First-principles data

Na<sub>2</sub>LiRhH<sub>6</sub> in Fm-3m, (1 1 0) slab, 10.2 Å thick film by WC => ionization potential (IP) 5.4 eV
RbAuS2 in P4/mbm, (100) surface, 15.3 Å film by mTASK => ionization potential (IP) 5.4 eV
CdZn<sub>4</sub>Se<sub>4</sub>Te in R3m, (11-20) slab, 8.2 Å thick film by PBEsol => ionization potential (IP) 5.5 eV
Fe<sub>2</sub>GeO<sub>5</sub> in Cmcm, (0 0 1) slab, 14.2 Å thick film by r²SCAN => ionization potential (IP) 6.5 eV